At the r2SCAN meta-GGA level, LaAuO$_{2}$ (space group No. 166) (external pressure of 12 GPa) shows an a-axis length of 3.736 Å, a lattice constant c of 17.53 Å, a D$_{calc}$ of 8.650 g/cm^3, a mean nearest-neighbor separation of 2.061 Å, a shortest La–neighbor distance in the first coordination shell of 2.361 Å and a first-shell La bond distance (max.) of 2.361 Å.
At the r2SCAN meta-GGA level, BeZn$_{4}$SeTe$_{4}$ (space group No. 44) ((001) biaxial strain, ε = +1.5%) shows an a-axis length of 4.254 Å, a b of 21.41 Å, a lattice constant c of 5.811 Å, a D$_{calc}$ of 5.396 g/cm^3, a mean nearest-neighbor separation of 2.522 Å and a shortest Te–neighbor distance in the first coordination shell of 2.458 Å.